Simulation summary

Within r2SCAN-D4//ωB97X-D3(BJ), the dissociation of an isolated WOF4 molecule into WOF3 and F⁻ upon capture of a free electron (remark: not checked against measurements) is found to have a thermochemical threshold energy at 0 K of 2.46 eV.

the gas-phase dissociative electron attachment e⁻ + MoCl3(PMe3) → MoCl2(PMe3) + Cl⁻ was studied in r2SCAN-D4//ωB97X-D3(BJ) (remark: not checked against measurements; a ground state's spin is unsure), where its thermochemical threshold energy at 0 K equals 0.19 eV.